COOH adsorbed on Ir(111) precovered with 1.2 (EtCp) per nm², 1.61 nm² cell; RPBE//rev-vdW-DF2 (remark: the same calculation in rev-vdW-DF2 missed its lab check on clean surfaces); formation energy referenced to gas-phase H2O, CH4 and H2: 2.02 eV